First-principles data

Co3Al5 (Cmmm, orthorhombic); DFT-PBEsol; ρ: 5.312 g cm⁻³; average nearest-neighbor distance: 2.471 Å; a-axis length: 6.059 Å; b-axis length: 8.072 Å; lattice parameter c: 3.985 Å; average of the 12 shortest interatomic distances from the Co site: 2.620 Å